Calculated properties

crystal & case & theory & remark & nuclear quadrupole coupling constant C_Q of ¹⁷O [MHz] \\
\hline
InGaZnO$_4$ (amorphous) & O atom (bonded to 3 In; to 2 In and 1 Zn without the defect; 2.03 Å from the defect) at an O vacancy (charge +2; the missing O was bonded to 3 In; nearest metals In at 2.1 Å, In at 2.2 Å, In at 2.2 Å, Zn at 3.0 Å and In at 3.2 Å) & LAK on r²SCAN geometries & such values missed their lab check; a learned potential made the glass & 5.60 \\